WPd4 [R-3m] was studied in PET-OMat-S (machine-learned potential), where its lowest optical phonon at the zone centre (negative if imaginary) equals 49.76 cm⁻¹.
Pb5SnS5Te [P3m1] (biaxially strained by -2% in the (11-20) plane) was studied in r2SCAN+rVV10, where its lowest optical phonon at the zone centre (negative if imaginary) equals 21.95 cm⁻¹.
Within PET-MAD-S 1.6 (machine-learned potential), CsCdSb [P4/nmm] is found to have a lowest optical phonon at the zone centre (negative if imaginary) of 45.26 cm⁻¹.
Within GGA-PBEsol, Sr2Fe2OS2Cl2 [I4/mmm] is found to have a lowest optical phonon at the zone centre (negative if imaginary) of -50.00 cm⁻¹.
Pt3Cu2 [P-3m1] was studied in r²SCAN, where its lowest optical phonon at the zone centre (negative if imaginary) equals 34.76 cm⁻¹.
Ge2Sn7C [R3m] was studied in GGA-PBEsol, where its lowest optical phonon at the zone centre (negative if imaginary) equals 26.93 cm⁻¹.
Within r2SCAN+D3(BJ), zirconium disulfide [P63mc] (+2% [11-20] uniaxial strain) is found to have a lowest optical phonon at the zone centre (negative if imaginary) of 23.15 cm⁻¹.
Within r2SCAN+D3(BJ), GeF4 [I-43m] (at 1 GPa) is found to have a lowest optical phonon at the zone centre (negative if imaginary) of 161.8 cm⁻¹.
Within DFT-LDA, NiCu2 [P-3m1] is found to have a lowest optical phonon at the zone centre (negative if imaginary) of 111.0 cm⁻¹.
Within SevenNet-l3i5 (machine-learned potential), BaZn2MgSi2O8 [P-3] is found to have a lowest optical phonon at the zone centre (negative if imaginary) of 102.8 cm⁻¹.
Within r²SCAN, Cd4ZnS4Se [R3m] (biaxially strained by +1.2% in the (0001) plane) is found to have a lowest optical phonon at the zone centre (negative if imaginary) of 29.26 cm⁻¹, a mean electronic relative permittivity of 5.705 and a long-wavelength refractive index (mean over directions) of 2.389.
As measured, unstrained MgAl2O4 (Fd-3m) has a thermal conductivity of 15 W/(m K) (ceramic). As measured, unstrained MgAl2O4 (spinel, Fd-3m) has a thermal conductivity of 14.6 W/(m K) (300 K). Within GGA-PBEsol, magnesium aluminate spinel (-3% [111] uniaxial strain) is found to have a lowest optical phonon at the zone centre (negative if imaginary) of 248.7 cm⁻¹, a mean lattice thermal conductivity at 300 K of 37.14 W/(m K), a lattice thermal conductivity across the c axis at 300 K of 36.29 W/(m K), a lattice thermal conductivity along the c axis at 300 K of 38.83 W/(m K) and a mean lattice thermal conductivity at 300 K with a single isotope of each element of 37.58 W/(m K).